Relaxed structures from a DFT study of these cases:
- the reaction Sc(OiPr)2* + F* + iPrOH(g) → Sc(OiPr)3* + HF(g) at a top Sc atom (originally bonded to 5 F) on ScF3(100) at its fivefold site
- the reaction Sc(OiPr)3* → Sc vacancy + Sc(OiPr)3(g) at a top Sc atom (originally bonded to 5 F) on ScF3(100) at its fivefold site
- the reaction Sc* + 3 F* → Sc vacancy + ScF3(g) at a top Sc atom (originally bonded to 5 F) on ScF3(100) at its fivefold site
- the reaction Sc* + 3 F* + 3 iPrOH(g) → Sc vacancy + Sc(OiPr)3(g) + 3 HF(g) at a top Sc atom (originally bonded to 5 F) on ScF3(100) at its fivefold site
- the etch reaction ScF3(s) + 3 iPrOH(g) → Sc(OiPr)3(g) + 3 HF(g) of bulk ScF3 (Pm-3m)
- a top Sc atom (originally bonded to 5 F) carrying 2 OiPr (the surface has 2 F fewer) on ScF3(100) at its fivefold site
- a top Sc atom (originally bonded to 5 F) carrying 3 OiPr (the surface has 3 F fewer) on ScF3(100) at its fivefold site

They can include metastable forms and reference structures, such as a clean host or a free molecule. Learned potentials proposed many of the starting structures, and made any amorphous part.

A slab (C9F87H21O3Sc30), relaxed in r2SCAN+rVV10 with the first 35 atoms held:
150
Lattice="12.7155 0 0 0 12.7155 0 0 0 32.5" pbc="T T F"
F 8.837 1.39 6.002
F 1.21 3.934 6.002
F 6.298 6.477 6
F 11.379 9.02 6.001
F 3.749 11.561 6.002
Sc 8.912 1.263 7.825
Sc 1.282 3.806 7.824
Sc 6.368 6.349 7.822
Sc 11.455 8.892 7.823
Sc 3.825 11.435 7.824
F 10.866 0.598 7.906
F 0.639 1.844 7.917
F 3.237 3.141 7.907
F 5.725 4.387 7.915
F 8.323 5.684 7.906
F 10.812 6.931 7.918
F 0.694 8.227 7.903
F 3.183 9.474 7.919
F 5.78 10.771 7.904
F 8.268 12.017 7.918
F 4.487 0.663 8.087
F 6.963 1.904 8.101
F 9.573 3.205 8.089
F 12.049 4.447 8.099
F 1.943 5.748 8.091
F 4.419 6.989 8.096
F 7.029 8.292 8.088
F 9.506 9.533 8.1
F 12.117 10.835 8.087
F 1.877 12.076 8.102
Sc 0.005 0.001 8.293
Sc 5.091 2.544 8.293
Sc 10.177 5.087 8.293
Sc 2.548 7.63 8.292
Sc 7.634 10.173 8.293
F 9.069 1.204 9.952
F 1.339 3.695 9.987
F 6.408 6.168 9.991
F 11.547 8.775 9.962
F 3.854 11.341 9.979
F 12.584 0.137 10.223
F 5.085 2.682 10.204
F 10.019 5.239 10.194
F 2.445 7.764 10.208
F 7.586 10.327 10.207
F 6.79 8.346 11.721
F 12.017 4.376 11.832
F 4.367 0.692 11.944
Sc 8.919 1.235 11.857
Sc 11.436 8.9 11.904
F 9.534 9.526 11.893
Sc 3.847 11.448 11.944
F 7.019 1.825 11.989
F 9.472 3.184 12.024
Sc 1.26 3.825 11.956
F 1.805 5.764 12.049
Sc 6.353 6.4 11.967
F 4.379 6.886 12.012
F 12.009 10.842 12.04
F 1.873 12.017 12.026
F 8.425 12.055 11.998
F 3.218 3.294 12.14
F 0.71 1.876 12.217
Sc 5.097 2.554 12.234
F 5.822 4.416 12.233
Sc 10.169 5.087 12.208
F 8.297 5.81 12.236
F 10.887 6.966 12.183
F 0.64 8.363 12.211
F 3.253 9.53 12.19
F 5.777 10.927 12.152
Sc 2.539 7.642 12.268
Sc 7.639 10.128 12.325
Sc 0.01 12.712 12.267
F 10.816 0.739 12.36
F 7.929 8.77 13.897
H 8.781 2.395 14.046
F 0.887 3.98 13.971
F 6.257 6.497 13.994
F 11.262 8.969 13.983
F 3.759 11.619 13.997
F 5.43 2.118 14.149
F 10.355 4.838 14.176
F 2.507 7.598 14.233
F 7.687 11.141 14.23
H 8.915 0.578 14.257
F 0.032 12.52 14.265
C 8.7 1.545 14.731
F 5.461 9.738 14.748
F 2.949 2.681 14.758
H 7.668 1.501 15.08
H 10.693 1.749 15.511
F 5.097 4.381 15.523
Sc 7.35 9.683 15.564
Sc 1.452 3.591 15.827
F 8.068 5.168 15.83
Sc 4.304 11.087 15.803
C 9.661 1.757 15.896
Sc 11.288 8.824 15.88
Sc 4.598 2.459 15.959
Sc 6.186 6.061 15.968
F 0.737 1.701 16.069
F 1.954 5.508 16.099
F 10.689 6.929 16.143
F 0.444 8.167 16.119
F 4.587 0.417 16.176
Sc 10.278 4.851 16.196
F 9.384 9.529 16.185
F 12.081 10.651 16.177
F 12.2 4.206 16.346
F 4.397 6.907 16.292
Sc 2.462 7.515 16.345
F 3.298 9.435 16.309
F 2.344 11.8 16.346
Sc 0.489 12.404 16.271
F 6.983 7.907 16.399
O 9.43 3.033 16.482
H 9.712 12.4 16.504
F 6.137 10.881 16.756
C 9.5 0.666 16.94
F 6.351 2.554 16.941
F 3.026 3.084 17.123
H 8.471 0.656 17.313
H 10.18 0.823 17.776
Sc 7.845 3.776 17.763
O 6.464 5.334 17.85
F 9.498 5.095 17.985
F 12.545 12.661 17.965
F 2.283 7.477 18.179
H 5.23 6.747 18.695
H 4.096 4.562 18.824
C 5.802 5.868 19.02
O 7.942 2.98 19.42
C 4.84 4.836 19.572
H 7.541 7.018 19.577
H 5.387 3.94 19.879
C 6.852 6.3 20.025
H 8.212 0.398 20.062
H 10.285 1.885 20.137
H 4.313 5.237 20.44
H 7.427 5.436 20.367
H 6.662 1.031 20.642
C 8.28 2.46 20.68
H 10.145 3.544 20.743
C 7.74 1.044 20.807
C 9.787 2.522 20.873
H 6.379 6.765 20.891
H 7.798 3.091 21.443
H 7.946 0.637 21.798
H 10.067 2.178 21.87

A molecule (C9H21O3Sc), relaxed in r2SCAN+rVV10:
34
C9H21O3Sc
Sc -0.195 0.01 -0.361
O -0.3 1.305 -1.722
C -0.294 2.279 -2.727
C 0.176 3.61 -2.157
C 0.584 1.822 -3.882
H -1.323 2.402 -3.098
H 1.199 3.513 -1.786
H 0.154 4.392 -2.917
H -0.464 3.916 -1.328
H 0.236 0.864 -4.269
H 0.57 2.549 -4.697
H 1.615 1.704 -3.54
O -1.68 -1.074 0.03
C -2.703 -1.946 0.422
C -2.127 -3.323 0.717
C -3.432 -1.373 1.628
H -3.42 -2.035 -0.408
H -1.415 -3.257 1.543
H -2.913 -4.029 0.99
H -1.603 -3.712 -0.158
H -3.828 -0.382 1.4
H -4.262 -2.016 1.928
H -2.741 -1.284 2.471
O 1.399 -0.226 0.602
C 2.527 -0.455 1.399
C 2.993 0.852 2.023
C 2.214 -1.507 2.454
H 3.332 -0.837 0.752
H 2.215 1.246 2.682
H 3.901 0.705 2.611
H 3.195 1.592 1.248
H 1.87 -2.428 1.981
H 3.096 -1.733 3.058
H 1.424 -1.144 3.115
